BaBF5 (No. 31) by hybrid DFT (HSE06) => calculated band gap 10.01 eV
Y4O4S3 (No. 38) by hybrid DFT (HSE06) => calculated band gap 3.09 eV
Sn3AuSe2 (No. 129) by DFT (r2SCAN) => calculated band gap 0.00 eV
Ba16O15Se (No. 229) by r²SCAN0 => calculated band gap 4.15 eV
SrZrGe2O7 (C2) by hybrid DFT (HSE06) => calculated band gap 5.84 eV
MoZnN2 (No. 186) by r²SCANh => calculated band gap 0.56 eV
Au3K3Br8 (No. 15) by hybrid DFT (HSE06) => calculated band gap 0.83 eV
CuIn3P2Te2 (P-4m2) by hybrid DFT (HSE06) => calculated band gap 0.81 eV
CdNa2Ge2Se6 (No. 9) by hybrid DFT (HSE06) => calculated band gap 2.45 eV
ordered Cu3NbTe3.75Se0.25 (No. 160) by HSEsol => calculated band gap 1.51 eV
3R-InSe by DD-r²SCANH with spin-orbit coupling => calculated band gap 1.43 eV; vs lab value: band gap = 1.25 eV (γ, single crystal, 298 K, PL peak energy, exfoliated multilayer flake about 20 nm thick, photoluminescence)
Fe2P-type Pt2Ge (No. 189), spin-restricted by DFT (r2SCAN) => calculated band gap 0.00 eV
AlCuP2S6 (No. 146) by hybrid DFT (HSE06) => calculated band gap 3.20 eV
ZnIr2Ca2 (No. 71) by DFT (r2SCAN) => calculated band gap 0.00 eV
VSnO4 (No. 109) by hybrid DFT (HSE06) => calculated band gap 2.76 eV
Zr15YCa16O48 (No. 2) by r²SCAN0 => calculated band gap 1.33 eV
ordered Mg0.5Cd0.5SiP2 (No. 82) by HSE06 with spin-orbit coupling => calculated band gap 2.11 eV
PdCd4Ag8Ge3Te12Se4 (No. 8) by hybrid DFT (HSE06) => calculated band gap 0.00 eV
ordered ZnSn0.5Ge0.5N2 (No. 7) by hybrid DFT (HSE06) => calculated band gap 2.19 eV
Bi2TmO4I (No. 123) by hybrid DFT (HSE06) (remark: 4f levels left out) => calculated band gap 2.29 eV
AgBiGeTe3 (Imm2) by hybrid DFT (HSE06) => calculated band gap 0.00 eV
YbSr7Ba24O32 (No. 160) by r²SCAN0 => calculated band gap 2.16 eV
MgO (No. 225) by DD-RSH-CAM => calculated band gap 8.57 eV; vs lab value: band gap = 7.8 eV (direct)
La11Au12GeBi16 (No. 1) by HSEsol => calculated band gap 0.00 eV